DFT-PBEsol predicts that V₃N₂(0001) surface (#167) (7.1-Å-thick slab) has a near-Fermi-level density of states (DOS, window half-width ≈ 0.2 eV) of 0.891 states/eV per atom.